Within r²SCAN+U, tetragonal Cu<sub>6</sub>TiO<sub>8</sub> in I422, tetragonal is found to have a calculated direct band gap of 1.17 eV. tetragonal CdZn<sub>3</sub>S<sub>4</sub> in I-42m, tetragonal was studied in r²SCAN's bands and phonons, by Fröhlich's formula, where its Fröhlich parameter max(α<sub>e</sub>, α<sub>h</sub>) with r²SCAN phonons equals 1.2. Within r²SCAN+U, orthorhombic gadolinium chromite in Pnma, orthorhombic (remark: the magnetic order is undecided) is found to have a largest atomic magnetic moment of 6.85 μB, a J<sub>s</sub> of 0.00 T and an E(lowest non-FM order) − E(FM) of -25 meV per magnetic atom. The (21-30) surface of wurtzite CdTe in P63mc was studied in r²SCAN+rVV10, where its specific surface energy equals 0.34 J m⁻². Within r²SCAN+rVV10, orthorhombic Rb<sub>2</sub>Tl<sub>2</sub>Br<sub>5</sub> in Ima2, orthorhombic is found to have a volume of 40.7 Å³ per atom. The (110) surface of SnGe2O6 in C2/c was studied in r²SCAN, where its specific surface energy equals 0.93 J m⁻². monoclinic sodium indium tungstate in P2/c, monoclinic was studied in DD-r²SCANH with spin-orbit coupling, where its lowest direct band-to-band transition energy minus band gap in DD-r2SCANH equals 0.03 eV. Within r²SCAN, monoclinic Ga<sub>2</sub>Ti<sub>2</sub>O<sub>7</sub> in P2<sub>1</sub>/c, monoclinic is found to have an E<sub>f</sub> of -2.67 eV atom⁻¹. The (001) facet of double perovskite tricalcium tungstate was studied in r²SCAN, where its specific surface energy equals 1.14 J m⁻². Within r²SCAN with the gap of HSE06, with independent particles, tetragonal calcium titanate in I4/mcm, tetragonal is found to have a largest principal refractive index in the long-wavelength limit of 2.23 and an oscillator energy in the single-oscillator model of refractive index dispersion of 7.4 eV. The (10-10) surface of Ti10Sn3Sb3 in P-62m was studied in PBEsol, where its specific surface energy equals 1.54 J m⁻². The (010) facet of orthorhombic MgCd<sub>2</sub>Te<sub>3</sub> in Imm2, orthorhombic was studied in r²SCAN+rVV10, where its specific surface energy equals 0.41 J m⁻².